Simulation summary

crystal; space group; system; theory; result
STF-type SiO2 at 320 K and 2 bar; -; 5% Cl2 in N2, emptied to 0.02 bar; VASP (rev-vdW-DF2); working capacity 0.570 mmol/g
marcasite FeS2(010) surface; Pnnm; treated as non-magnetic; r2SCAN+rVV10; surface energy 1.66 J/m2